Task: estimate the r2SCAN result for a Ga atom (bonded to 4 O; 2.90 Å from the defect) at an O vacancy holding one H (charge -1; as H on metal; the missing O was bonded to 2 Ga and 1 Zn; nearest metals Ga at 1.9 Å, Zn at 2.5 Å, Ga at 2.9 Å, Ga at 3.1 Å and In at 3.6 Å) in amorphous-phase InGaZnO4 (remark: such values missed their lab check; a learned potential made the glass; metals trap two of the electrons, and in HSE06 such forms are almost never as stable as charge +1; includes a lasting rearrangement of the glass).
Answer: quadrupole coupling C_Q of ⁷¹Ga 14.2 MHz and field-gradient asymmetry η 0.60